Computed values

| Compound | System | Functional | Remark | Result |
|---|---|---|---|---|
| an isolated pair of neutral Y and Au atoms | lowest electronic state found, classical scattering by the repulsive part of the potential, Y striking Au at rest, by laboratory energy | scalar-relativistic r2SCAN | not checked against measurements | nuclear stopping power per unit atomic number density at 145 eV 320 eV Å²; nuclear stopping power per unit atomic number density at 435 eV 631 eV Å²; nuclear stopping power per unit atomic number density at 1451 eV 1230 eV Å²; nuclear stopping power per unit atomic number density at 4354 eV 2040 eV Å² |
| V_O in amorphous In-Ga-O (In:Ga = 1:5 at. ratio) | simulation cell of 180 atoms, sample ID 8, Fermi level at the conduction band bottom, energies vs. ½O2 | DD-PBE0 | a learned potential made the glass; not checked against measurements | combined formation (lowest) and long-range migration energy, E_f + E_b, in the +2 charge state 5.20 eV |
| isolated system of one neutral argon atom and one neutral ruthenium atom | different orbitals for different spins, lowest state found | scalar-relativistic r2SCAN | - | ⟨S²⟩ at 1.2 Å 2.01; ⟨S²⟩ at 1.3 Å 2.01; ⟨S²⟩ at 1.4 Å 2.01; ⟨S²⟩ at 1.5 Å 2.01; ⟨S²⟩ at 1.6 Å 2.01; ⟨S²⟩ at 1.8 Å 2.01 |
| elemental silicon | H in an interstitial position paired with Fe in an interstitial position, spin-polarized, total moment 2 μB at charge state +1 and 3 μB at charge state 0, not the lowest-energy structure but a metastable one at charge state +1 | r²SCAN | the spin is unsure; such energies were too low in their lab check | vertical emission energy for radiative capture of an electron by the defect in charge state +1 0.65 eV; vertical optical ionization energy, hole to the valence band, initial charge state +1 0.13 eV |